Task: estimate the PBEsol result for CuGa<sub>3</sub>As<sub>2</sub>Se<sub>2</sub> [P-4m2, no. 115] (3 GPa).
Answer: volume per atom 21.2 Å3/atom

Q: What does PET-OMAD-S (machine-learned potential) give for zinc-blende Si<sub>0.5</sub>Ge<sub>0.5</sub> [F-43m, no. 216]?
A: The direction-averaged lattice contribution to the thermal conductivity at 300 K is 112.3 W/m-K and the average lattice thermal conductivity of the isotopically pure crystal at 300 K is 155.0 W/m-K.